First-principles data

r2SCAN gives the (001) facet of Ho₁₅Ga₂₉Sb [#8] (remark: on the Ga2Sb side of (001), next to Ho) an energy barrier for dissociating gaseous H₂ on the surface (r²SCAN) of 0.09 eV, a r2SCAN activation energy for dissociation of adsorbed H₂ of 0.33 eV and a TS energy for H₂ bond scission calculated with the r2SCAN meta-GGA of 0.09 eV.

r2SCAN predicts that Ti₅Ta₂Si₂N₁₀ [#166] has a crystal density of 6.92 g/cc, an energy above the lowest-energy combination of other phases of 65 meV atom⁻¹, a cohesion energy of 6.66 eV per atom and a DOS(EF) of 0.37 per eV per atom.

r2SCAN gives RbFeO3 [Pnma] a crystal density of 3.67 g/cc, an energy above the lowest-energy combination of other phases of 118 meV atom⁻¹ and a cohesion energy of 4.19 eV per atom.

r2SCAN predicts that beryllium silicon nitride (BeSiN₂) [#26] has a crystal density of 3.25 g/cc, an energy above the lowest-energy combination of other phases of -141 meV atom⁻¹ and a cohesion energy of 5.89 eV per atom. As measured, BeSiN2 (wurtzite, P63mc) has a density of 3.24 g/cm³ (X-ray density).

PBEsol gives La₂AuSb₄ [#115] a volume per atom of 28 A^3/atom.

r2SCAN gives the (10-10) facet of Ni₂Ga₂Ge [#156] (non-spin-polarized) a surface energy of 1.2 J m-2.

PBEsol predicts that a neutral Hf vacancy in Hf2Sb [P4/nmm] has a ΔM_tot per vacancy of 0.00 Bohr magnetons.

r2SCAN+rVV10 predicts that Y3Nb2CTe3 [P4/mmm] has a calculated energy band gap of 0.0 eV.

r2SCAN+U predicts that Cs₈Fe₈SnSi₁₅O₄₈ [#1] has a maximum on-site magnetic moment of 3.83 Bohr magnetons, a spontaneous magnetization of 0.00 T and a lowest energy among non-FM spin configurations, referenced to FM of -4 meV per magnetic atom.

r2SCAN predicts that the (100) facet of Hf₃NbO [#221] has a H adsorption energy (r2SCAN) of -0.84 eV.

r2SCAN gives WIrSi [Pnma] a volume per atom of 14 A^3/atom.

r2SCAN gives the (010) facet of orthorhombic perovskite scandium aluminate a surface energy of 1.8 J m-2.

r2SCAN+U gives PbVO₄ [#58] a formation enthalpy of -1.9 eV per atom.

r2SCAN+rVV10 gives Ag₂Ga₂Te₃Se [#5] a shear elastic modulus of 17 GPa and an E-modulus of 46 GPa.

r2SCAN predicts that CdZn₃In₂Al₂As₄S₄ [#1] has a shear elastic modulus of 32 GPa and an E-modulus of 82 GPa.

r2SCAN+rVV10 gives W₇HgTeSe [#129] a volume per atom of 19 A^3/atom.